| crystal | theory | r(Te-C), leaving ligand, reactant geometry [angstrom] | total Wiberg-Mayer bond index to the leaving ligand | k_rel (relaxed force constant) of the bond undergoing dissociation [N/m] | q_Bader(LG), reactant (LG = leaving group) [e] | electronic dissociation energy to unrelaxed fragments [kJ/mol] |
|---|---|---|---|---|---|---|
| gas-phase reaction TePhCl → TeCl + Ph | PBE0-D3(BJ) | 2.098 | 0.97 | 249 | -0.21 | 300 |